First-principles data

A F interstitial defect (F_i) in zirconium mononitride (space group #225) (F at its preferred site, with 4 Zr and 4 N in its coordination shell) was studied in DFT-r2SCAN, where its lowest of the three local vibrational mode energies of F (host atoms fixed) equals 66 meV, its second-lowest of the three local vibrational mode energies of F (host atoms fixed) equals 66 meV and its highest vibrational mode energy ħω of F (host atoms fixed) equals 66 meV.
The V_Ti–F complex in titanium monosilicide (space group #62) (F coordination: 3 Ti + 3 Si) was studied in DFT-r2SCAN, where its lowest of the three local vibrational mode energies of F (host atoms fixed) equals 29 meV, its second-lowest of the three local vibrational mode energies of F (host atoms fixed) equals 31 meV and its highest vibrational mode energy ħω of F (host atoms fixed) equals 37 meV.
A F interstitial defect (F_i) in titanium disilicide (space group #63) (another low-energy site, F with 1 Si and 2 Ti neighbors, 1.18 Å from the nearest ideal Si lattice position) was studied in DFT-r2SCAN, where its lowest of the three local vibrational mode energies of F (host atoms fixed) equals 26 meV, its second-lowest of the three local vibrational mode energies of F (host atoms fixed) equals 47 meV and its highest vibrational mode energy ħω of F (host atoms fixed) equals 69 meV.
Within DFT-r2SCAN, the V_N–F complex in tantalum mononitride (space group #187) (F coordination: 6 Ta + 8 N) is found to have a lowest of the three local vibrational mode energies of F (host atoms fixed) of 38 meV, a second-lowest of the three local vibrational mode energies of F (host atoms fixed) of 39 meV and a highest vibrational mode energy ħω of F (host atoms fixed) of 39 meV.